Computed values

- sulvanite-type Cu3NbS4: r2SCAN density 4.14 g/cc, energy relative to competing phases -59 meV per atom, cohesive energy 4.46 eV per atom
- NaIO3 (R3c): r2SCAN ε_s 7.2
- Ga5SbP4 (Cm): r2SCAN CBM effective mass 0.29 mₑ
- MnBr2 (Pnnm): r²SCAN+U+rVV10 electron DOS mass 0.67 mₑ, minimum interband spacing to the next-higher band over near-edge electron states 0.41 eV, lightest principal electron mass 0.66 mₑ, electron effective mass in the heaviest direction 0.95 mₑ, vertical energy gap from the conduction band edge to the next band up 0.43 eV, density of states effective mass of holes m_dh 2.42 mₑ
- Ag2ZrCl6 (P-31m): DD-r²SCANH with spin-orbit coupling excess of the smallest direct bandgap over the fundamental bandgap at the DD-r2SCANH level 0.16 eV
- Li2Al3O4N (Cmc2_1): r2SCAN density 2.86 g/cc, energy relative to competing phases 23 meV per atom, cohesive energy 5.69 eV per atom
- BaSrO2 (R-3m): HSE06 net magnetic moment μ 0.00 μB/atom
- Sc2ZrIn (P4/mmm): r2SCAN maximum on-site magnetic moment 0.83 Bohr magnetons, J_s 0.30 T, spin polarization ratio at the Fermi energy (absolute value) 12 %, energy change from FM to the most stable non-FM ordering 16 meV per magnetic atom
- Zn3Se2Br2 (Pmc2_1): HSE06+D3 theoretical bandgap 3.04 eV
- ZnAl3ZrN5 (R3m): r²SCAN+rVV10 with independent particles and HSE06's gap, where absorption reaches 1 per μm (remark: by direct transitions alone, 1.08 eV above the indirect gap) optical absorption edge taken at α = 1 μm⁻¹ 3.56 eV
- Na2TeO3 (P2_1/c): r²SCAN+rVV10 energy relative to competing phases -55 meV per atom
- Pd4Cu3In (P4/mmm): r2SCAN electron-phonon resistivity at 300 K 3.2 μΩ·cm
- Li3In (Fm-3m): r2SCAN average volume per atom 18.4 Å³/atom
- SrFeAsH (P4/nmm): r2SCAN electron DOS mass 0.78 mₑ, lightest principal electron mass 0.36 mₑ, electron effective mass in the heaviest direction 1.01 mₑ, vertical energy gap from the conduction band edge to the next band up 0.32 eV, density of states effective mass of holes m_dh 1.92 mₑ, lowest hole effective mass in any crystal direction 0.61 mₑ
- HfOS (P4/nmm): r²SCAN+rVV10 electron DOS mass 0.41 mₑ, lightest principal electron mass 0.32 mₑ, electron effective mass in the heaviest direction 0.72 mₑ, vertical energy gap from the conduction band edge to the next band up 1.22 eV, density of states effective mass of holes m_dh 1.22 mₑ, lowest hole effective mass in any crystal direction 0.53 mₑ
- LiPtH2 (R-3m): PBEsol phonon-limited electrical resistivity at 300 K in the lowest-resistivity direction 3.04 μΩ·cm, ratio of the largest to the smallest principal resistivity 136.03, phonon-limited electrical resistivity at 77 K from the Ziman formula 0.78 μΩ·cm, temperature coefficient of the phonon-limited resistivity at 300 K 0.364 % per K, Drude transport lifetime τ_tr at T = 300 K 34.8 fs, PBEsol plasma energy 5.56 eV